Simulation summary

B3LYP-D4/C-PCM with no outer waters predicts that [In(NO3)(OH)(H2O)4]⁺ dissolved in water (octahedral, singlet, ligand bound by 1 O; ligand, in any protonation state: nitrate) has an In–O(ligand) bond length of 2.236 Å, an In–OH bond length of 2.046 Å, a shortest In–OH2 bond length of 2.234 Å and a longest In–water bond distance of 2.253 Å.